First-principles data

At the rev-vdW-DF2 level, the reaction Mo((CH3)3CN)2(N(CH3)2)2* → Mo((CH3)3CN)2(N(CH3)2)* + N(CH3)2* on Mo(110) precovered with 3.4 C2H5 per nm² (1.75 nm² of surface per periodic cell) (remark: this method missed its lab check on clean surfaces' barriers; the layer rearranges into a higher form than its reference, and a lower one may exist; the barrier may be too high, as the path starts above the reactants' lowest state) shows an E$_{a}$ from the adsorbed reactant of 0.49 eV.

At the r²SCAN level, an unsupported (111) film with a thickness of 1.23 nm, made of cobalt disilicide (Fm$\bar{3}$m) (12 atomic planes, both surfaces ending in Si 0.77 Å above the adjacent Co plane as cut, ordered N overlayer adsorbed on the upper surface at a coverage of 8.2 atoms nm⁻²) (remark: not checked against measurements; the adsorbed layer is unstable against desorbing as molecules) shows a surface binding energy per adsorbed N atom with respect to ½ N$_{2}$ (negative if favourable, not ZPE-corrected) of 1.26 eV.

According to r2SCAN-D4//ωB97X-D3(BJ), gaseous Ir(CO)(PF3) (name: carbonyl(trifluorophosphine)iridium) (remark: not checked against measurements; includes a large, rough spin-orbit shift) has an adiabatic ionization energy of 8.05 eV and an electron affinity (vertical) of 1.36 eV.

At the ωB97X-D3(BJ) level, the gas-phase reaction Si(CH3)3(OCH3) + SiF(OH)(OSiH3)2 → Si(CH3)3(OSiF(OSiH3)2) + CH3OH (second reactant: a molecular model of a silanol beside a fluoride; surface modeled: silica) shows a bond length r(Si–O) (reactant 1, reacting bond) of 1.66 Å, a Si–O Mayer bond order in the first reactant (reacting bond) of 1.12, a Hirshfeld stockholder charge of the first reactant's silicon atom of 0.43 e, a r(H-O) for the reacting bond of reactant 2 of 0.96 Å and a second-reactant Mayer bond order for the H–O bond that undergoes reaction of 0.93.

According to rev-vdW-DF2//r2SCAN+rVV10, the reaction Pd* + 2 Cl* + 2 NH3(g) → Pd vacancy + PdCl2(NH3)2(g) at a top Pd atom (originally bonded to 4 Cl) on α-phase PdCl$_{2}$(110) (simulation cell with a 1.55 nm² cross-section parallel to the surface) (remark: not checked against measurements) has an overall reaction energy per atom removed of 1.08 eV.

At the r2SCAN-D4/SMD//B3LYP-D4 level, the oxidation of the Ge–Ge bond in the germanium cluster model GeH$_{2}$(OH)–GeH$_{3}$ by peracetic acid in aqueous solution (3 additional explicit water molecules, 1 M etchant, stepwise oxidation) (remark: this method missed its lab check; B3LYP-D4 and ωB97M-V disagree, so the saddle may be misplaced; ωB97M-V's barriers for Ge and SiGe are far above those from measured etch rates) shows an effective activation Gibbs energy at 25 °C (maximum rise above the lowest preceding minimum, reactants included) of 63.6 kJ/mol and a log10 of the per-bond transition state theory rate in s⁻¹ at 25 °C in 1 M etchant of 1.7.

According to r2SCAN+rVV10, a free-standing (001) film of 8 cation layers cut from monoclinic (P21/c) HfO2 (bare) (remark: not checked against measurements) has a mean bond length in cation plane 1 from each surface, averaged over both sides of 2.055 Å, a mean bond length in cation plane 2 from each surface, averaged over both sides of 2.115 Å, a mean bond length in cation plane 3 from each surface, averaged over both sides of 2.122 Å and a mean bond length in cation plane 4 from each surface, averaged over both sides of 2.123 Å.

According to transition-state theory on r2SCAN+rVV10, the reaction [C5H7O2]* + Ru(C6H6)(chd) → [C5H7O2]Ru(C6H6)* + chd (Ru(C6H6)(chd) = (benzene)(1,3-cyclohexadiene)ruthenium) at a full inhibitor layer of acetylacetone (enol) (bound by Hacac → C5H7O2* + ½ H2; 3.4 per nm²), less one molecule per cell, on bare TiN(100) (1.78 nm² cell, gas at 10 Pa) (remark: not checked against measurements; a higher saddle may lie on the way; a spectator ligand has slipped on or left its metal; from a constrained structure, not a true saddle; its electronic state is in doubt; the separated products may be too high; with estimated vibrations) has a log10(r$_{net}$ / s⁻¹) per site at 150 °C, competing reactions neglected of -31.3, a log10(r$_{net}$ / s⁻¹) per site at 250 °C, competing reactions neglected of -25.5 and a log10(r$_{net}$ / s⁻¹) per site at 350 °C, competing reactions neglected of -21.6.